Simulation summary

At the r²SCAN level, Bi2 Pd1 Pt1 (P3̄m1) shows a mean atomic volume of 22.8 A^3/atom.